Compound, Symmetry, System, Functional, Remark, Result, measured
B3-type Al0.67Sc0.33N with B at 8.33% cation-site occupancy, -, "stress-free, one quasi-random Al28Sc16B4N48 cell", PBEsol, not checked against measurements, lattice constant a 4.491 Å, -
rock salt ZnO with Be on 8.33% of the cation sites, -, "stress-free, one quasi-random Zn44Be4O48 cell", PBEsol, not checked against measurements, lattice constant a 4.257 Å, -
"AlN in the flat-layer P6_3/mmc-type hexagonal structure (planarity imposed), with Mg on 4.17% and Zr on 4.17% of cation sites", -, "stress-free, one quasi-random Al44Mg2Zr2N48 cell", r2SCAN, not checked against measurements, lattice constant a 3.325 Å; unit-cell dimension along the c axis 4.184 Å, -
wurtzite ZnO with Li on 16.7% of the cation sites and Sc on 16.7% of the cation sites, -, "stress-free, one quasi-random Zn32Li8Sc8O48 cell", HSE06, not checked against measurements, lattice constant a 3.315 Å; unit-cell dimension along the c axis 5.011 Å, -
wurtzite AlN with Li on 4.17% of the cation sites and V on 4.17% of the cation sites, -, "stress-free, one quasi-random Al44Li2V2N48 cell", LDA, not checked against measurements, lattice constant a 3.099 Å; unit-cell dimension along the c axis 4.936 Å, -
Zn/Si co-doped rocksalt GaN with 25% Zn and 25% Si on the cation sites, -, "stress-free, one quasi-random Ga24Zn12Si12N48 cell", LDA, not checked against measurements, lattice constant a 4.146 Å, -
"Al0.75Sc0.25N:Be (rock salt, 12.5 cation% Be, 4.17% of N sites vacant for charge compensation)", -, "stress-free, one quasi-random Al30Sc12Be6N46 cell", PBEsol, not checked against measurements, lattice constant a 4.179 Å, -
"ZrO2:Ge (polar orthorhombic, Pca2_1) with Ge on 3.12% of cation sites and 1.56% of O sites vacant, the vacancies uncompensated", -, "stress-free, one quasi-random Zr31GeO63 cell", PBEsol, not checked against measurements, lattice constant a 5.264 Å; b-axis lattice parameter 5.044 Å; unit-cell dimension along the c axis 5.082 Å, -
"strontium-doped HfO2 in the polar Pca2_1 phase, Sr on 6.25% of cation sites with compensating V_O on 3.12% of O sites", -, "(001) film at +2% biaxial strain, one quasi-random Hf30Sr2O62 cell", r²SCAN+rVV10, not checked against measurements, lattice constant a 5.363 Å; b-axis lattice parameter 5.122 Å; unit-cell dimension along the c axis 5.036 Å, -
wurtzite GaN with Mg on 6.25% of the cation sites and Mo on 2.08% of the cation sites, -, "stress-free, one quasi-random Ga44Mg3MoN48 cell", PBEsol, not checked against measurements, lattice constant a 3.200 Å; unit-cell dimension along the c axis 5.195 Å, -
B3-type GaN with Nd at 8.33% cation-site occupancy, -, "stress-free, one quasi-random Ga44Nd4N48 cell", r2SCAN, not checked against measurements, lattice constant a 4.577 Å, -
"AlN in the flat-layer P6_3/mmc-type hexagonal structure (planarity imposed), 16.7% of cation sites occupied by B", -, "clamped to the wurtzite phase's (0001) plane at +3% biaxial strain, one quasi-random Al40B8N48 cell", r²SCAN+rVV10, not checked against measurements, lattice constant a 3.109 Å; unit-cell dimension along the c axis 4.538 Å, -
SrTiO3 crystallized in a perovskite lattice, -, "(001) film at +1% biaxial strain, space group Ima2, pseudocubic axes a ≤ b", r²SCAN+rVV10, not checked against measurements, a 3.936 Å; unit cell parameter b 3.936 Å; length of lattice vector c 3.868 Å; cell volume per formula unit 59.93 Å^3; mean metal–anion–metal bridging angle between octahedra 171.4 °, -
CsCl-type LuRh, -, -, PBEsol, -, a 3.309 Å, "a = 3.334 Å (CsCl type, 298 K)"
B3-type AlN with Ga at 50% cation-site occupancy, -, "stress-free, one quasi-random Al24Ga24N48 cell", r2SCAN, -, lattice constant a 4.434 Å, -
rutile TiO2 with 1 Sn for Ti in 8 formula units, -, "(101) film clamped to the lattice of SnO2, space group P1, the ideal rutile cell's axes", LDA, not checked against measurements; for one orientation of the dopants, a 4.719 Å; unit cell parameter b 4.724 Å; length of lattice vector c 2.930 Å; cell volume per formula unit 32.60 Å^3; maximum angular distortion of the unit cell from 90° 3.4 °, -
Ta, Im-3m, -, r2SCAN, -, a 3.303 Å, "a = 3.303 Å (293 K, X-ray diffraction)"
anatase TiO2 with 1 Zr for Ti in 8 formula units, -, "(001) film at 0% biaxial strain, space group P-42m, the ideal anatase cell's axes a ≤ b", r²SCAN+rVV10, not checked against measurements, a 3.801 Å; unit cell parameter b 3.801 Å; length of lattice vector c 9.701 Å; cell volume per formula unit 35.05 Å^3, -
wurtzite-type GaN with yttrium substituted on 33.3% of the cation sites, -, "(0001) film at -3% biaxial strain, one quasi-random Ga32Y16N48 cell", r2SCAN, not checked against measurements, lattice constant a 3.303 Å; unit-cell dimension along the c axis 5.482 Å, -
"lanthanum-doped HfO2 in the polar Pca2_1 phase, La on 18.8% of cation sites with compensating V_O on 4.69% of O sites", -, "stress-free, one quasi-random Hf26La6O61 cell", r2SCAN, not checked against measurements; the polar phase is strongly distorted, lattice constant a 5.287 Å; b-axis lattice parameter 5.182 Å; unit-cell dimension along the c axis 5.181 Å, -
"wz-GaN:Mg,Zr with 16.7% Mg and 16.7% Zr as percentages of all cation sites", -, "(0001) film at +2% biaxial strain, one quasi-random Ga32Mg8Zr8N48 cell", r²SCAN+rVV10, not checked against measurements, lattice constant a 3.352 Å; unit-cell dimension along the c axis 5.110 Å, -
Pca21-phase ZrO2 doped with 12.5% Y and 6.25% Ge (cation-site basis) and containing 3.12% compensating O vacancies (O-site basis), -, "stress-free, one quasi-random Zr26Y4Ge2O62 cell", PBEsol, not checked against measurements, lattice constant a 5.243 Å; b-axis lattice parameter 5.092 Å; unit-cell dimension along the c axis 5.114 Å, -
TiAlN2, I4_1/amd, an ordered alloy, r2SCAN, -, a 4.155 Å; length of lattice vector c 8.316 Å, -
wurtzite-type ZnO with strontium substituted on 16.7% of the cation sites, -, "stress-free, one quasi-random Zn40Sr8O48 cell", r²SCAN+rVV10, not checked against measurements, lattice constant a 3.343 Å; unit-cell dimension along the c axis 5.294 Å, -